Simulation summary

* SnPdAg₂ [P6̄m2, #187], (112̄0) surface, slab thickness = 4.5 Å: r2SCAN meta-GGA surface energy σ 0.75 J m⁻²
* Zn₆IrCa₂ [P3̄m1, #164], (0001) surface, slab thickness = 17.9 Å: r2SCAN meta-GGA surface energy σ 1.01 J m⁻²
* La5GaSe4 [I4/m], (100) surface, 14.4 Å film: HISS (remark: doubtful: it includes the strain energy of another functional's geometry) surface energy σ 0.89 J m⁻²
* V₂NbC [Cmcm, #63], (010) surface, slab thickness = 4.4 Å: HSE06 hybrid DFT (remark: doubtful: it includes the strain energy of another functional's geometry) surface energy σ 3.18 J m⁻²
* Al₂InNP₂ [Imm2, #44], (100) surface, slab thickness = 3.8 Å: SG4 (remark: doubtful: it includes the strain energy of another functional's geometry) surface energy σ 0.74 J m⁻²
* monoclinic MnGeO₃, (001) surface, slab thickness = 10.3 Å: DFT (PBEsol) (remark: not the ground state) surface energy σ 0.95 J m⁻²
* Co₂RhLa₆ [P3̄1m, #162], (112̄0) surface, slab thickness = 10.4 Å: AM05 (remark: doubtful: it includes the strain energy of another functional's geometry) surface energy σ 1.03 J m⁻²
* Pd₂La₂SiAs [P6̄m2, #187], (112̄0) surface, slab thickness = 8.6 Å: HSE06 hybrid DFT (remark: doubtful: it includes the strain energy of another functional's geometry) surface energy σ 1.28 J m⁻²
* Y₈Ca [I4/mmm, #139], (110) surface, slab thickness = 22.6 Å: DFT (PBEsol) surface energy σ 1.13 J m⁻²
* HfTlS₂Cl [P2₁/m, #11], (001) surface, slab thickness = 8.4 Å: DFT (PBEsol) surface energy σ 0.09 J m⁻²
* U2Co2Al [P4/mbm], (100) surface, 7.0 Å film: PET-OMat-S (machine-learned potential) surface energy σ 1.92 J m⁻²
* Cu₄Pd₄Pt [I4/mmm, #139], (110) surface, slab thickness = 11.4 Å: r2SCAN+SOC (remark: doubtful: it includes the strain energy of another functional's geometry) surface energy σ 1.66 J m⁻²